When Al substituting for Zn (6-fold site) in Zn2SnSiO6 (space group R3) (1 in 8) is calculated with SevenNet-0 (machine-learned potential), the substitutional energy is -2.80 eV.
When the N_O defect in tetragonal SnO (1 of 16 replaced) is calculated with r²SCAN+D3(BJ), the substitutional energy is 3.29 eV.
We ran PBEsol on the Sc_Zr defect (site 1 of 2) in monoclinic Zr2HfGeO8 (space group Pm) (1 of 4 replaced) and found that its substitutional energy is 2.69 eV.
When the O_N defect in c-Hf3N4 (1 of 16 replaced) is calculated with r2SCAN (remark: doubtful: it includes the strain energy of another functional's geometry), the substitutional energy is -1.76 eV.